W₂MoHf₃N₆ [R32] by AM05 (remark: doubtful: it includes the strain energy of another functional's geometry) => HfWN₂–HfMoN₂ mixing energy (P-6m2 endmembers as reference) -2.847 meV per atom
WMo₂Hf₃N₆ [R32] by r²SCAN+SOC (remark: doubtful: the cell and its end members may not have kept one structure) => HfWN₂–HfMoN₂ mixing energy (P-6m2 endmembers as reference) -8.406 meV per atom